DFT results

| formula | case | method | remark | stable charge with the Fermi level at the VBM of amorphous InGaZnO4 [e] | stable charge with the Fermi level at the CBM of amorphous InGaZnO4 [e] |
|---|---|---|---|---|---|
| Mg_Ga-H complex near the a-HfO₂/a-InGaZnO₄ interface | 3.1 Å deep in a-InGaZnO₄, measured from interface 1 | HISS | one site in one model; shallow levels aren't counted; its depth differs with its charge | 2 | 0.00 |
| Zn on Si's site near the interface of amorphous SiO2 on amorphous InGaZnO4 | 2.1 Å into the amorphous SiO2 from interface 2, at a site bonded to 4 O | hybrid DFT (HSE06) | one site in one model; shallow levels aren't counted; includes a wider rearrangement of the stack | 0.00 | -2 |
| Cu-on-Ga substitutional defect near the amorphous Al₂O₃/amorphous InGaZnO₄ heterointerface | d = 0.5 Å from interface 2 into a-InGaZnO₄, local coordination 5 × O | HISS | one site in one model; shallow levels aren't counted | 0.00 | -1 |